Al1 B4 P4 Sb1 [No. 82] by LAK (remark: doubtful: it includes the strain energy of another functional's geometry) → enthalpy of formation -0.24 eV atom⁻¹
Ge1 S4 Se4 Si3 [No. 44] by r²SCAN+D3(BJ) → enthalpy of formation -0.58 eV atom⁻¹